Computed values

| Formula | Case | Method | Remark | Conduction band minimum below the vacuum level [eV] |
|---|---|---|---|---|
| HfSn₂S₃Se₃ | 2D form | PBEsol | doubtful | 5.76 |
| In₂Ga₂SSe₃ | 2D form | PW91 | doubtful | 4.53 |
| Bi₂S₃ | 2D form, biaxial in-plane strain ε = +2% | PBEsol+D3(BJ) | - | 4.56 |
| MnPS3 | sheet, +0.75% biaxial strain in its plane | PBE | - | 5.16 |
| ordered Ge₀.₇₅Sn₀.₂₅O | 2D form | HSE06 | doubtful | 2.31 |
| HfSnS4 | sheet | HSE06 | - | 5.99 |
| ordered In₀.₅Ga₀.₅Se | 2D form | PBEsol | doubtful | 4.22 |
| ordered Sn₀.₅Ge₀.₅Se | 2D form, uniaxial Δa/a_0 = -1%, with a the shortest lattice vector | rev-vdW-DF2 | doubtful | 3.93 |
| ordered In₀.₅Ga₀.₅S | 2D form, lattice parameters set to InGaSe₂ values | PBE | doubtful | 5.10 |
| BiSbSe2Te | sheet, +1% biaxial strain in its plane | r2SCAN | - | 4.86 |
| CdCl₂ | 2D form, biaxial in-plane strain ε = +1.6% | HSE06 | - | 3.70 |
| WS₂ | 2D form | r2SCAN | - | 4.02 |
| CrAlBr₆ | 2D form | PBEsol | - | 4.61 |
| GaTe | 2D form, biaxial in-plane strain ε = -0.5% | PBEsol | - | 3.50 |
| In₄SSe₂Te₃ | 2D form, lattice parameters set to Sb₄SSe₂Te₃ values | PBE | doubtful | 4.00 |
| PbPS₃ | 2D form | PBEsol | - | 3.92 |